First-principles data

| compound | symmetry | system | theory | result | experiment |
|---|---|---|---|---|---|
| infinite-layer CaCuO₂ | - | under biaxial strain of +1.6% in the (110) plane, other dimensions fixed | optB86b-vdW | near-Fermi-level density of states (DOS, window half-width ≈ 0.2 eV) 0.183 states/eV per atom; ⟨vF⟩ 6.537 10⁵ m/s; strain-induced change in total energy 5.028 meV/atom; ⟨σ∥⟩ (tension positive) 4.512 GPa | - |
| VTiSiC₃ | #156 | - | r2SCAN+D3(BJ)-ATM | near-Fermi-level density of states (DOS, window half-width ≈ 0.2 eV) 0.396 states/eV per atom | - |
| RhMn | Pm-3m | on the lattice of RhGa | SOGGA11 | near-Fermi-level density of states (DOS, window half-width ≈ 0.2 eV) 0.832 states/eV per atom; ⟨vF⟩ 3.774 10⁵ m/s; spin polarization near the Fermi level 80.60 %; largest on-site spin moment 3.428 μ_B | unstrained RhMn (tetragonal CuAu (L1_0) type, P4/mmm): ordered moment = 2.3 μB (for Mn, 77 K, neutron diffraction) |
| Ta₂VC₂Si | #107 | - | r2SCAN+SOC | near-Fermi-level density of states (DOS, window half-width ≈ 0.2 eV) 0.346 states/eV per atom | - |
| VIrRh | #194 | - | PBEsol | near-Fermi-level density of states (DOS, window half-width ≈ 0.2 eV) 0.844 states/eV per atom; G_VRH 132.6 GPa; polycrystalline Young's modulus (Hill) 346.9 GPa; stiffness matrix element C11 514.0 GPa; stiffness matrix element C12 243.7 GPa; stiffness matrix element C13 162.3 GPa | - |
| Co₃Cu | #139 | - | TM | near-Fermi-level density of states (DOS, window half-width ≈ 0.2 eV) 1.045 states/eV per atom; ⟨vF⟩ 2.859 10⁵ m/s; spin polarization near the Fermi level -72.77 %; largest on-site spin moment 1.817 μ_B | - |
| Sr₂NiCu | #160 | - | PBEsol+SOC | near-Fermi-level density of states (DOS, window half-width ≈ 0.2 eV) 0.755 states/eV per atom | - |
| RhPtAs | #216 | - | HSEsol+SOC | near-Fermi-level density of states (DOS, window half-width ≈ 0.2 eV) 0.395 states/eV per atom; ⟨vF⟩ 4.606 10⁵ m/s | - |
| hexagonal MoP | - | applied [112̄0]–[11̄00] shear of +0.75% | r2SCAN | near-Fermi-level density of states (DOS, window half-width ≈ 0.2 eV) 0.376 states/eV per atom; ⟨vF⟩ 6.346 10⁵ m/s; isotropically averaged Drude plasma energy 5.482 eV; directionally averaged resistivity–mean free path product 11.50 10⁻¹⁶ Ω m²; strain-induced change in total energy 0.304 meV/atom; shear stress 0.894 GPa | - |
| TaNb₂Mo₃ | #38 | - | r2SCAN+SOC | near-Fermi-level density of states (DOS, window half-width ≈ 0.2 eV) 0.629 states/eV per atom | - |
| Mn₂P | #140 | - | r2SCAN | near-Fermi-level density of states (DOS, window half-width ≈ 0.2 eV) 1.048 states/eV per atom | - |
| KPtF6 | R-3 | - | r2SCAN | near-Fermi-level density of states (DOS, window half-width ≈ 0.2 eV) 1.287 states/eV per atom | - |
| WH | P63/mmc | -4.5% biaxial strain in the (0001) plane | PBEsol | near-Fermi-level density of states (DOS, window half-width ≈ 0.2 eV) 0.407 states/eV per atom; ⟨vF⟩ 5.046 10⁵ m/s; strain-induced change in total energy 73.32 meV/atom; ⟨σ∥⟩ (tension positive) -31.96 GPa | - |
| HfNbSi | #46 | constrained to the HfWSi lattice | revTPSS | near-Fermi-level density of states (DOS, window half-width ≈ 0.2 eV) 0.547 states/eV per atom | - |
| AgCu₅ | #155 | constrained to the RhCu₅ lattice | r2SCAN | near-Fermi-level density of states (DOS, window half-width ≈ 0.2 eV) 0.306 states/eV per atom; isotropically averaged Drude plasma energy 8.406 eV; ωp (basal plane) 8.637 eV; intraband plasma frequency ωp (E ∥ c) 7.922 eV; directionally averaged resistivity–mean free path product 7.416 10⁻¹⁶ Ω m²; in-plane ρ0 × λ (⊥ c) 6.971 10⁻¹⁶ Ω m² | - |
| Cu₂CdSnS₂Te₂ | #42 | - | LDA | near-Fermi-level density of states (DOS, window half-width ≈ 0.2 eV) 0.095 states/eV per atom | - |